| compound | case | theory | remark | reaction energy of the ligand's uptake [eV] |
|---|---|---|---|---|
| fluorinated α-Al2O3(0001), with 15.3 F per nm² | reaction AlBr* + F* + HBr(g) → AlBr2* + HF(g) at a top Al atom (originally bonded to 3 O and 3 F), 1.37 nm² cell | HSE06-D3(BJ)//r2SCAN+rVV10 | not checked against measurements; a state may be metastable | 1.49 |
| chlorinated monoclinic HfO2(-111), with 9.2 Cl per nm² | reaction Hf* + Cl* + iPrOH(g) → Hf(OiPr)* + HCl(g) at a top Hf atom (originally bonded to 4 O and 3 Cl), 1.31 nm² cell | r2SCAN+rVV10 | not checked against measurements; a state may be metastable; includes the strain of a crowded layer; may include a rearrangement of the surface | -0.39 |
| α-AlF3 (11-20) surface | reaction AlH2* + F* + SiH4(g) → AlH3* + SiH3F(g) at a top Al atom (originally bonded to 5 F), 1.39 nm² cell | r2SCAN+rVV10 | not checked against measurements; a state may be metastable | 1.19 |